Calculated properties

Calculations on monoclinic Bi3MoO7 in C2 with r²SCAN+U yield a molybdenum electric field gradient (Vzz) of 6.04 ×10²¹ V/m², a Mo-site field-gradient asymmetry parameter of 0.99, a Mo NQCC (absolute value) of 3.21 MHz and a highest Mo NQR frequency of 0.851 MHz.
Calculations on monoclinic CsRbSiTe3 in C2/m with r²SCAN+rVV10 yield a cesium electric field gradient (Vzz) of 5.41 ×10²¹ V/m², a Cs-site field-gradient asymmetry parameter of 0.02, a Cs NQCC (absolute value) of 0.449 MHz, a highest Cs NQR frequency of 0.096 MHz, a rubidium electric field gradient (Vzz) of 2.21 ×10²¹ V/m² and a Rb-site field-gradient asymmetry parameter of 0.18.
Calculations on orthorhombic Pt3Ag in Cmmm with DFT (r2SCAN) yield a silver electric field gradient (Vzz) of 3.54 ×10²¹ V/m² and an Ag-site field-gradient asymmetry parameter of 0.31.
Calculations on tetragonal Y6MgIn in P4/mmm with DFT (r2SCAN) yield a magnesium electric field gradient (Vzz) of -0.30 ×10²¹ V/m², a Mg-site field-gradient asymmetry parameter of 0.00, a Mg NQCC (absolute value) of 1.46 MHz, a highest Mg NQR frequency of 0.437 MHz, an indium electric field gradient (Vzz) of 0.86 ×10²¹ V/m² and an In-site field-gradient asymmetry parameter of 0.00.
Calculations on rhombohedral NiGaV3Se8 in R3m with DFT (r2SCAN) yield a nickel electric field gradient (Vzz) of 0.80 ×10²¹ V/m², a Ni-site field-gradient asymmetry parameter of 0.00, a Ni NQCC (absolute value) of 3.12 MHz, a highest Ni NQR frequency of 1.56 MHz, a gallium electric field gradient (Vzz) of 0.33 ×10²¹ V/m² and a Ga-site field-gradient asymmetry parameter of 0.00.
With r²SCAN+rVV10, we obtain for orthorhombic BaIn2Se4 in Cccm a barium electric field gradient (Vzz) of 4.15 ×10²¹ V/m², a Ba-site field-gradient asymmetry parameter of 0.71, a Ba NQCC (absolute value) of 23.7 MHz, a highest Ba NQR frequency of 12.8 MHz, an indium electric field gradient (Vzz) of -6.17 ×10²¹ V/m² and an In-site field-gradient asymmetry parameter of 0.52.
Calculations on monoclinic ordered Ba0.75Ca0.25Ga in C2/m with DFT (r2SCAN) yield a calcium electric field gradient (Vzz) of -5.45 ×10²¹ V/m², a Ca-site field-gradient asymmetry parameter of 0.82, a Ca NQCC (absolute value) of 5.37 MHz, a highest Ca NQR frequency of 1.07 MHz, a gallium electric field gradient (Vzz) of -4.66 ×10²¹ V/m² and a Ga-site field-gradient asymmetry parameter of 0.43.
Calculations on ScZr2ZnO in P4/mmm with DFT (r2SCAN) yield an oxygen electric field gradient (Vzz) of -1.16 ×10²¹ V/m², an O-site field-gradient asymmetry parameter of 0.00, an O NQCC (absolute value) of 0.718 MHz and a highest O NQR frequency of 0.215 MHz.
With DFT (r2SCAN), we obtain for YRu2As2 in I4/mmm an arsenic electric field gradient (Vzz) of 9.39 ×10²¹ V/m², an As-site field-gradient asymmetry parameter of 0.00, an As NQCC (absolute value) of 70.6 MHz and a highest As NQR frequency of 35.3 MHz.
With DFT (r2SCAN), we obtain for monoclinic YTiO3Br in C2/m an yttrium electric field gradient (Vzz) of -11.4 ×10²¹ V/m², an Y-site field-gradient asymmetry parameter of 0.28, a titanium electric field gradient (Vzz) of 3.86 ×10²¹ V/m², a Ti-site field-gradient asymmetry parameter of 0.78, a Ti NQCC (absolute value) of 23.1 MHz and a highest Ti NQR frequency of 4.63 MHz.
With DFT (r2SCAN), we obtain for HfTiTaNb in P4mm a niobium electric field gradient (Vzz) of 5.22 ×10²¹ V/m², a Nb-site field-gradient asymmetry parameter of 0.00, a Nb NQCC (absolute value) of 40.4 MHz and a highest Nb NQR frequency of 6.74 MHz.
With r²SCAN+rVV10, we obtain for monoclinic Cs5ClF4 in C2/m a chlorine electric field gradient (Vzz) of 0.72 ×10²¹ V/m², a Cl-site field-gradient asymmetry parameter of 0.34, a Cl NQCC (absolute value) of 1.42 MHz and a highest Cl NQR frequency of 0.726 MHz.